Simulation summary

According to hybrid DFT (HSE06), a regular C-C bond with added 2 H near the interface of SiO2 on the polar faces of 4H-SiC (model 4) (1.1 Å into the 4H-SiC from its (0001) silicon-face interface with SiO2 (interface 1)) (remark: one site in one model; a metastable level; the defect moves or rebonds away from this site; this method missed its lab check) has a thermodynamic charge-state transition energy (+2/+1) measured from the valence band top of 4H-SiC of 1.08 eV.
According to DD-PBE0 on r2SCAN geometries, the Al interstitial defect in hydrogenated amorphous silicon nitride with excess Si (SiN:H, 13 at.% H) (q = +1 e, averaged over the simulation cells) (remark: not checked against measurements; the glass is a bond-switching model) has a barrier to diffuse 10 Å from its lowest-energy site of 3.35 eV.
According to optB88-vdW//rev-vdW-DF2, MoO2Br adsorbed on Si-terminated hexagonal MoSi2(10-11) (remark: the same calculation in rev-vdW-DF2 missed its lab check on binding energies) has a free energy of adsorption with harmonic vibrational contributions at 200 °C and 10 Pa of -3.31 eV, a free energy of adsorption with harmonic vibrational contributions at 300 °C and 10 Pa of -3.01 eV and a free energy of adsorption with harmonic vibrational contributions at 400 °C and 10 Pa of -2.70 eV.
At the LAK level, the Si site occupied by Al in a stack of amorphous SiO2 between two Ru(0001) contacts with an extra 1.1 O per nm² (N = 10.5×10¹³ cm⁻², a-SiO2 site coordinated to 4 O, 8.4 Å from the electrode's outermost plane at interface 1) (remark: one site in one model; a lone defect's would differ; not checked against measurements) shows a formation energy at the electrode's Fermi level (against fcc Al and Si) of 0.52 eV.